Simulation summary

We ran HSE06+D3(BJ) on C10H12N2 in P21/c (at 1 GPa) and found that its calculated smallest direct gap is 4.931 eV and its hole mass (harmonic mean over directions) is 1.671 m_e.
When C6H6N2O2Te in P-1 (at 1 GPa) is calculated with HSE06+D3(BJ), the calculated smallest direct gap is 2.974 eV and the hole mass (harmonic mean over directions) is 1.871 m_e.
We ran HSE06+D3(BJ) on Bi3Se3O2 in I4/mmm and found that its calculated smallest direct gap is 0.906 eV.
We ran HLE17 on SrPb2SnTe3S in Pm (-1% uniaxial strain along [100]) and found that its calculated smallest direct gap is 1.434 eV.
We ran hybrid DFT (HSE06) on BaAgAsS4 in I-4 and found that its calculated smallest direct gap is 3.033 eV.
When PAt3 in R-3 (+0.75% biaxial strain in the (0001) plane) is calculated with r2SCAN+D3(BJ), the calculated smallest direct gap is 1.790 eV.
When C7H8S in P21 (at 4 GPa) is calculated with DFT (LDA), the calculated smallest direct gap is 3.222 eV.
We ran r2SCAN0 on SnGeS4 in P-42c (on the lattice of SnGeSe4) and found that its calculated smallest direct gap is 3.241 eV.
When Pb3SnHgS5 (lead tin mercury sulfide) in R3m is calculated with hybrid DFT (HSE06), the calculated smallest direct gap is 0.828 eV.
When chalcopyrite CdSnP2 in I-42d (-3% biaxial strain in the (001) plane) is calculated with DFT (LDA), the calculated smallest direct gap is 0.283 eV. Experimentally, unstrained CdSnP2 (chalcopyrite, I-42d) has a band gap of 1.17 eV (direct, lowest interband transition A).
We ran HSE06@PBE on GeSi5 in P-3m1 (+2% uniaxial strain along [0001]) and found that its calculated smallest direct gap is 1.818 eV.
When C6N6O3 in P21 (+0.75% biaxial strain in the (001) plane) is calculated with rVV10, the calculated smallest direct gap is 2.682 eV.